{"formula": "Ta2Ni3Be", "sg": "P63/mmc", "case": "partner: Al(111)", "xc": "r2SCAN+rVV10", "DFT (r2SCAN+rVV10) work of adhesion to the aluminum (111) surface [J/m^2]": 4.26}